RuCuAl4, thin (100)-oriented layer, approximately 12 Å thick, with In on the outermost Al sites by r2SCAN (remark: doubtful) → mean density of states in a window of roughly ±0.2 eV centred on E_F 0.389 states/eV per atom